First-principles data

crystal	space group	case	functional	remark	A_iso(⁶⁹Ga) [MHz]	axial hyperfine coupling constant b of ⁶⁹Ga (with A∥ = a + 2b) [MHz]
wurtzite GaN	P6_3mc, no. 186	(Fe_Ga–As_N) defect complex, charge +2, spin 5/2, about Cs symmetry, nucleus: Ga with 3 N at 1.89 to 1.90 Å and 1 As at 2.42 Å, 4.0 Å from the atom with the most spin, mean of 2 alike	DD-PBE0 on HSE06 geometries	a state with opposed spins is lower; not HSE06's ground state; the isotropic part lacks core polarization	-14.9	3.63